DFT results

Task: estimate the DFT-r2SCAN result for the neutral point defect V<sub>Ag</sub> in TiCr<sub>2</sub>Ag<sub>2</sub>Se<sub>6</sub> (P-31m) (silver chemical potential at its upper limit).
Answer: defect formation energy without geometry optimisation 0.04 eV

Task: estimate the DFT-r2SCAN result for a neutral N vacancy in ScGa7N8 (Cm) (site 4b at 0.03 0.26 0.18, N-rich).
Answer: defect formation energy without geometry optimisation 3.85 eV and change in total magnetic moment 1 μB